Calculated properties

Task: estimate the r²SCAN result for V5Cr [Cmmm].
Answer: CIE L* 79, CIELAB a* (+ red, − green) -2, CIELAB b* 3 and C* (CIELAB color) 3